Computed values

Formula; Symmetry; Functional; Remark; Result
In(NO3)3·5H2O; C2/c; r2SCAN+rVV10; -; "indium 5s occupation number per atom 0.5; band center ε_5s − E_VBM of occupied In states -6.46 eV; indium 5p occupation number per atom 0.8; band center ε_5p − E_VBM of occupied In states -4.81 eV; nitrogen 2p occupation number per atom 1.8; band center ε_2p − E_VBM of occupied N states -7.52 eV"
cadmium zinc telluride CdZn2Te3; Cc; r2SCAN+rVV10; -; electron effective mass m* 0.11 m_0
Ru3PtGa4 intermetallic; Pmmm; r2SCAN; -; Fermi-level density of states g(EF) in the presence of SOC 0.35 per eV per atom
Ca4Mg3Ga intermetallic; P4/mmm; r2SCAN; -; ΔHf -0.18 eV/atom
lithium osmium oxide Li2OsO5; Cc; r2SCAN; -; "distance between the nearest osmium and oxygen atoms 1.73 Å; distance between the nearest lithium and oxygen atoms 1.89 Å"
LaY4Cu5 intermetallic; P4/mmm; r2SCAN; -; density of states at the Fermi energy 0.61 per eV per atom
RbKNiH6; P3m1; HSE06; -; "calculated min. direct gap 4.36 eV; calculated band gap with SOC 4.28 eV"
calcium molybdenum fluoride CaMoF5; C2/c; r2SCAN+U; -; "VBM offset between the two spin channels 3.14 eV; energy of the other spin channel's band edge above the conduction band minimum 0.33 eV"
Sr2Ir2GaSi; P4mm; r2SCAN; -; volume 23.2 Å³/atom
C7H8N2O3; Pnma; r2SCAN+rVV10 shifted to the HSE06 gap; -; "refractive index na at 589 nm 2.28; n (E ∥ b, λ = 589 nm) 1.54; refractive index along the c axis at 589 nm 2.71"
Pd2IrSe2; Ibam; r2SCAN; -; "R(450 nm) 50 %; R(550 nm) 53 %; R(633 nm) 52 %; R(650 nm) 53 %"
Rb3NdTm2O6; C2/m; r2SCAN; -; "distance between the nearest thulium and oxygen atoms 2.28 Å; distance between the nearest neodymium and oxygen atoms 2.40 Å; distance between the nearest rubidium and oxygen atoms 2.85 Å"
YZr2Sn; Cmcm; r2SCAN; -; density of states at the Fermi energy 0.48 per eV per atom
Ca2Si5N8; P2_1; r2SCAN; -; "distance between the nearest silicon and nitrogen atoms 1.67 Å; distance between the nearest calcium and nitrogen atoms 2.40 Å"
Li2CaRuCl8; P-1; r2SCAN+rVV10; -; "c-axis hole mass mh,c 2.2 m_0; hole effective mass at 13° from the normal to the ac plane 15 m_0"
Pd3Au2Zn4 intermetallic; C2/m; r2SCAN; -; "interband contribution to ε2 at 0.5 eV 53; interband contribution to ε2 at 0.75 eV 33; interband contribution to ε2 at 1 eV 23; interband contribution to ε2 at 1.25 eV 20; interband contribution to ε2 at 1.5 eV 13; interband contribution to ε2 at 2 eV 7.3"
InGaSeS; P-3m1; r2SCAN+rVV10; -; "effective mass of conduction electrons within the a–b plane 0.16 m_0; electron m* (∥ c) 0.17 m_0"
RbPbI2F; P4/mmm; r2SCAN+rVV10; -; "effective mass of conduction electrons within the a–b plane 0.16 m_0; electron m* (∥ c) 3.0 m_0"
Mg4Ag intermetallic; I4/m; r2SCAN; -; "interband contribution to ε2 at 0.5 eV 51; interband contribution to ε2 at 0.75 eV 33; interband contribution to ε2 at 1 eV 64; interband contribution to ε2 at 1.25 eV 64; interband contribution to ε2 at 1.5 eV 47; interband contribution to ε2 at 2 eV 16"
yttrium zinc carbide Y3ZnC; Pm-3m; r2SCAN; -; "distance between the nearest yttrium and carbon atoms 2.44 Å; distance between the nearest yttrium and zinc atoms 3.45 Å"
lanthanum magnesium nitride LaMgN3; P-1; r2SCAN; -; "wavelength of the dip in R(λ) 600 nm; reflectance at the local minimum of the reflection spectrum 14 %"
YGeF7; P21/c; r2SCAN; -; "average net Bader charge per Y atom 2.46 e; average net Bader charge per Ge atom 2.84 e; average net Bader charge per F atom -0.76 e"
BaIrGa4 intermetallic; Pmma; r2SCAN; metallic, and in good metals electrons carry most of the heat; "K/μ 1.91; speed of longitudinal sound waves 3.65 km s⁻¹; transverse speed of sound 2.03 km s⁻¹; Debye-averaged speed of sound 2.26 km s⁻¹; Debye temperature TD 243 K; amorphous limit of the lattice thermal conductivity 0.56 W m-1 K-1"
TaFeCoZn intermetallic; F-43m; r2SCAN; -; "single-crystal elastic constant C11 251 GPa; single-crystal elastic constant C12 126 GPa; single-crystal elastic constant C44 124 GPa"